Computed values

Task: estimate the r2SCAN and r2SCAN+rVV10 result for CsNdZnTe3 (No. 63).
Answer: static ε_r 12.1

Task: estimate the r²SCAN result for Sn2O(SO4) (No. 114).
Answer: static ε_r 16.7

Q: What does r2SCAN and PBEsol+U give for LaCu7O12 (Im-3)?
A: The static ε_r is 51.2.

Task: estimate the r²SCAN result for 3R-CuScO2.
Answer: static ε_r 12.5

Q: What does r²SCAN give for CaScO(BO3) (Pnma)?
A: The static ε_r is 13.1.

Task: estimate the r²SCAN result for ZnSbF5 (No. 14).
Answer: static ε_r 10.6

Task: estimate the r²SCAN result for InNb3O9 (P21).
Answer: static ε_r 48.7

Task: estimate the r²SCAN result for RbIn5S8 (No. 12).
Answer: static ε_r 22.7

Task: estimate the r²SCAN result for CsGaUO2(PO4)2 (No. 2).
Answer: static ε_r 6.4

Q: What does GGA-PBEsol give for hexagonal GdInO3?
A: The static ε_r is 14.2.

Task: estimate the r²SCAN result for La4O4Se3 (No. 38).
Answer: static ε_r 23.7

Task: estimate the r²SCAN result for La2Hf2O5Se2 (No. 139).
Answer: static ε_r 15.5

Q: What does PBEsol+U give for MgRhF6 (R-3)?
A: The static ε_r is 5.5.

Q: What does r2SCAN+U and HSE06 give for La2CoFeO6 (R-3)?
A: The static ε_r is 27.1.

Q: What does r²SCAN give for Ga(SO4)F (No. 15)?
A: The static ε_r is 6.9.

Q: What does r2SCAN+rVV10 and HSE06 give for K2CoSe2 (No. 72)?
A: The static ε_r is 7.0.